DFT results

- h-BN [No. 194], complex formed by magnesium incorporated on the boron sublattice and a boron-on-nitrogen antisite defect, at the measured lattice, charge +2, spin 1/2, about Cs symmetry, nucleus: B with 3 N at 1.44 to 1.47 Å, 2.66 Å from the atom with the most spin, mean of 2 alike: HSE06 hybrid DFT (remark: in a test radical the isotropic part was over 25% off the all-electron value) isotropic ¹¹B hyperfine coupling a 5.45 MHz, axial ¹¹B hyperfine coupling b (A∥ = a + 2b) 0.92 MHz